DFT results

Task: estimate the r²SCAN ΔSCF on r²SCAN+rVV10 geometries result for a surface Al atom (bonded to 6 Ni and 2 Al, and to N of the adsorbate; 0.3 Å above the adsorbate-free surface's top heavy atom; one of 2 alike) beside intact adsorbed SiMe2(NMe2)2 on bare (110) face of NiAl (coverage 1.08 per nm²) (remark: its lab check passed, but had no case like this).
Answer: Al 2p3/2 binding energy shift relative to the substrate peak 0.25 eV, initial-state contribution to the Al 2p3/2 core-level shift relative to the substrate peak 0.44 eV and Al 2p3/2 core-level shift from the substrate line (final-state part only) -0.19 eV

Task: estimate the r²SCAN ΔSCF on r²SCAN+rVV10 geometries result for an Al atom (in CH3Al; bonded to C, and to 2 O of the surface) of the adsorbed product of the step O-H* + O-AlMe2* → (O)2AlMe* + CH4 (earlier: AlMe3 monomer binds at O-H and loses Me as CH4) on amorphous SiO2 with 4.1 OH groups/nm² (coverage 0.69 per nm²) (remark: not checked against measurements; one small patch, and a learned potential made the glass; the surface is metastable, as it has a lower form; the product may have lower forms).
Answer: Al 2p3/2 XPS binding energy relative to that of Al with 3 C neighbours in trimethylaluminium vapour 1.42 eV, initial-state part of the Al 2p3/2 shift (relative to Al bonded to 3 C in gaseous AlMe3) 1.78 eV and final-state (screening) part of the Al 2p3/2 shift (relative to Al bonded to 3 C in gaseous AlMe3) -0.36 eV

Task: estimate the HSE06 ΔSCF on r²SCAN+rVV10 geometries result for an Al atom (in C2H6Al; bonded to 2 C, and to 2 O of the surface) of reacted AlMe2Cl (split into C2H6Al (on Al and O) and Cl (on Al)) on bare a-Al2O3 surface (coverage 0.90 per nm²) (remark: not checked against measurements; one small patch, and a learned potential made the glass; other products may be lower).
Answer: Al 2p3/2 XPS chemical shift vs. gas-phase Al(CH3)2Cl (its Al bonded to 2 C and Cl) -0.45 eV

Q: What does HSE06 ΔSCF on r²SCAN+rVV10 geometries give for a surface Al atom (bonded to 3 N, and to F of the adsorbate; 0.1 Å below the adsorbate-free surface's top heavy atom; one of 2 alike) beside reacted SiF4 (split into F3Si (on Al and N) and F (on Al)) on bare (10-10) face of AlN (coverage 1.08 per nm²) (remark: its lab check passed, but had no case like this; other products may be lower)?
A: The Al 2p3/2 binding energy shift relative to the substrate peak is 0.92 eV.

Task: estimate the r²SCAN ΔSCF on r²SCAN+rVV10 geometries result for a surface Al atom (bonded to 6 Ru and 3 Al, and to F of the adsorbate; 0.1 Å above the adsorbate-free surface's top heavy atom) beside intact adsorbed TaF5 on bare (110) face of RuAl (coverage 1.00 per nm²) (remark: its lab check passed, but had no case like this).
Answer: Al 2p3/2 binding energy shift relative to the substrate peak 0.76 eV, initial-state contribution to the Al 2p3/2 core-level shift relative to the substrate peak 0.77 eV and Al 2p3/2 core-level shift from the substrate line (final-state part only) -0.01 eV

Q: What does r²SCAN ΔSCF on r²SCAN+rVV10 geometries give for an Al atom (bonded to 3 C, and to O of the surface) of intact adsorbed AlEt3 on p(2×1)-O/Mo(110) (0.5 ML, threefold hollow) (coverage 0.89 per nm²) (remark: not checked against measurements; at best metastable, as a reacted form is lower)?
A: The core-level Al 2p3/2 binding-energy shift (relative to Al bonded to 3 C in gaseous AlEt3, after adding the adsorbate-free surface's work function) is -1.27 eV, the initial-state part of the Al 2p3/2 shift (relative to Al bonded to 3 C in gaseous AlEt3, after adding the adsorbate-free surface's work function) is 1.07 eV and the final-state (screening) part of the Al 2p3/2 shift (relative to Al bonded to 3 C in gaseous AlEt3, after adding the adsorbate-free surface's work function) is -2.34 eV.

Task: estimate the PBEsol ΔSCF on r²SCAN+rVV10 geometries result for an Al atom (bonded to 3 C, and to 3 Ru of the surface) of intact adsorbed AlMe3 on bare Ru(0001) (coverage 0.99 per nm²) (remark: not checked against measurements; at best metastable, as a reacted form is lower).
Answer: core-level Al 2p3/2 binding-energy shift (relative to Al bonded to 3 C in gaseous AlMe3, after adding the adsorbate-free surface's work function) -1.59 eV